With LAK on r2SCAN geometries, we obtain for an In atom (bonded to 5 O and 1 H; to 5 O without the defect; 2.34 Å from the defect) at interstitial H (charge -1; as H on metal; nearest metals In at 1.9 Å, In at 2.3 Å, Ga at 3.2 Å, In at 3.2 Å and In at 3.3 Å) in amorphous InGaZnO4 of low density (5.53 g/cm³) (remark: such values missed their lab check, which had only other elements; a learned potential made the glass; usually not the lowest form at this charge) a quadrupole coupling C_Q of ¹¹⁵In of -345 MHz. Calculations on an In atom (bonded to 6 O; 3.73 Å from the defect) at an O vacancy holding two H (charge 0; as two H on metals; the missing O was bonded to 2 In and 1 Ga; nearest metals Ga at 1.9 Å, In at 2.1 Å, In at 2.2 Å, Ga at 3.6 Å and In at 3.7 Å) in amorphous In-Ga-O with In:Ga = 1:1 with LAK on r2SCAN geometries (remark: such values missed their lab check, which had only other elements; a learned potential made the glass) yield a quadrupole coupling C_Q of ¹¹⁵In of -160 MHz.